DFT results

| compound | space group | case | observed | method | remark | E_surf [J/m2] |
|---|---|---|---|---|---|---|
| calcium hexaboride(110) slab | Pm-3m | t_film = 14.6 Å | - | DFT-LDA | doubtful: it includes the strain energy of another functional's geometry | 3.22 |
| ZnMgO2(110) slab | P4/mmm | t_film = 8.5 Å | - | revPBE | - | 0.81 |
| AlCoNi(110) slab | F-43m | t_film = 3.9 Å | - | MACE-MPA-0 (machine-learned potential) | - | 1.41 |
| TiZrHfN3(010) slab | Imm2 | t_film = 9.0 Å | - | MACE-MPA-0 (machine-learned potential) | - | 1.33 |
| BaCaGa4P4 | P-3m1 | (11-20) surface, 5.9 Å film | - | MACE-MPA-0 (machine-learned potential) | - | 0.67 |
| anatase TiO2 | I41/amd | (110) surface, 4.0 Å film | TiO2 (anatase, I41/amd): mean surface energy 0.74 J/m² (anhydrous surface) | GGA-PBE | - | 1.43 |
| In2GaAlP4 | P3m1 | (11-20) surface, 10.1 Å film | - | r²SCAN | - | 0.67 |
| rutile MgF2 | P42/mnm | (001) surface, 7.5 Å film | - | DFT-LDA | - | 1.29 |
| Zr2NbC2N | P-3m1 | (10-10) surface, 8.4 Å film | - | PET-OMAD-S (machine-learned potential) | - | 3.52 |
| titanium monosilicide(100) slab | Cmmm | t_film = 5.5 Å | - | GGA-PBE | - | 1.63 |
| CdMgSe2(010) slab | Pmn21 | t_film = 8.5 Å | - | GGA-PBEsol | - | 0.35 |
| Heusler InCu2Lu(110) slab | - | t_film = 4.6 Å | - | PBE+D3(BJ) | doubtful: it includes the strain energy of another functional's geometry | 1.67 |
| silver thiophosphate(100) slab | Pmn21 | t_film = 15.1 Å | - | MACE-MPA-0 (machine-learned potential) | - | 0.24 |
| TiP-type hafnium phosphide(11-20) slab | - | t_film = 3.6 Å | - | PET-OMat-S (machine-learned potential) | - | 1.26 |
| P2Te3(010) slab | Pnma | t_film = 3.8 Å | - | GGA-PBEsol | doubtful: it includes the strain energy of another functional's geometry | 0.15 |
| IrNbSi(001) slab | Pnma | t_film = 10.9 Å | - | PET-OMAD-S (machine-learned potential) | - | 2.89 |
| Ba2ZnMoO6 | Fm-3m | (110) surface, 5.8 Å film | - | GGA-PBE | - | 0.65 |
| GeSiO4(001) slab | C2 | t_film = 12.7 Å | - | RPBE | doubtful: it includes the strain energy of another functional's geometry | 1.07 |
| SiC | Cm | (010) surface, 4.3 Å film | SiC (phase not stated): mean surface energy 2.8 J/m² (ceramic) | RPBE | doubtful: it includes the strain energy of another functional's geometry | 0.79 |
| ScInN2 | P4/mmm | (110) surface, 6.9 Å film | - | DFT-LDA | - | 1.26 |
| Ge2SiC(11-20) slab | P3m1 | t_film = 3.5 Å | - | PET-MAD-S 1.6 (machine-learned potential) | - | 0.49 |
| GaTi2(10-10) slab | P63/mmc | t_film = 15.5 Å | - | r²SCAN | doubtful: it includes the strain energy of another functional's geometry | 2.29 |
| CuKS2(100) slab | Cmcm | t_film = 5.4 Å | - | PET-MAD-S 1.6 (machine-learned potential) | - | 0.23 |
| hafnium titanate(100) slab | I-4m2 | t_film = 5.8 Å | - | r²SCAN | doubtful: it includes the strain energy of another functional's geometry | 0.95 |